Calculated properties

Eu2Se3S (space group Imm2) was studied in PBEsol, where its avg. NN distance (S) equals 2.239 Å.

Sn4SeS3C4N4F4 (space group Pm) was studied in r²SCAN+rVV10, where its avg. NN distance (S) equals 1.611 Å and its avg. NN distance (Se) equals 1.775 Å.

CsNa2TaSeS3 (space group Cm) was studied in PBEsol, where its avg. NN distance (S) equals 2.271 Å and its avg. NN distance (Se) equals 2.416 Å.

KSn2S4 (space group Cm) was studied in HSE06, where its avg. NN distance (S) equals 2.382 Å.

Within r2SCAN, Cu2GaBSe2S2 (space group Ama2) is found to have an avg. NN distance (S) of 1.979 Å.

KYSiSe3S (space group P21) was studied in HSE06, where its avg. NN distance (S) equals 2.123 Å and its avg. NN distance (Se) equals 2.257 Å.

Nb2Sn2Te5SSe2 (space group Cm) was studied in r²SCAN+D3(BJ), where its avg. NN distance (S) equals 2.356 Å and its avg. NN distance (Te) equals 2.802 Å.

Within r2SCAN, Cu2HfS3 (space group P21/m) is found to have an avg. NN distance (S) of 2.268 Å.

Pb2Sn6Se7S (space group Cm) was studied in r²SCAN+rVV10, where its avg. NN distance (S) equals 2.614 Å and its avg. NN distance (Se) equals 2.737 Å.

TiSe2S (space group P21/m) was studied in HSE06+D3, where its avg. NN distance (S) equals 2.175 Å and its avg. NN distance (Se) equals 2.376 Å.

La4Se7S (space group P1) was studied in HSE06, where its avg. NN distance (S) equals 2.941 Å.

Within r²SCAN+D3(BJ), NbSnTeS2Se (space group Cm) is found to have an avg. NN distance (S) of 2.424 Å and an avg. NN distance (Te) of 2.813 Å.